Simulation summary

We ran DFT (r2SCAN) on GaSi2P in R3m and found that its net spin moment is 0.00 μB/atom.

We ran r²SCAN+rVV10 on the (11-20) surface of Hg5Te4Se in R3m and found that its valence band maximum below the vacuum level is 5.11 eV.

We ran DFT (r2SCAN) on a PuRuB4(0 2 1) slab in Cmmm and found that its E_vac − EF is 3.44 eV.

We ran DFT (r2SCAN) on a RbTl2NbO4(0 1 0) slab in Imm2 and found that its E_surf is 0.27 J/m2.

We ran r²SCAN+rVV10 on CsSbSe2 in P21/c and found that its crystallographic density Dx is 4.87 g/cm3, its E_compound − E_competing phases is -19 meV/atom and its atomization energy per atom is 3.09 eV/atom. In experiments on it, the density is 4.92 g/cm³ (direct density measurement).

We ran strained cells' levels (r²SCAN, without spin-orbit coupling) on RbCu2TaS4 in Ama2 and found that its deformation potential constant E1 for electrons is 1.3 eV.

We ran r²SCAN+DMFT at 600 K with a fixed double counting, paramagnetic on Fe4Al3Si in P4/mmm (double counting: fixed, kelvin: 600) and found that its calculated paramagnetic-phase band gap from dynamical mean-field theory is 0.0 eV and its largest equal-time local moment along one axis in DMFT is 1.96 Bohr magnetons.

When LaCu4Al in Cmmm is calculated with DFT (r2SCAN), the V/N is 16.2 Å3/atom.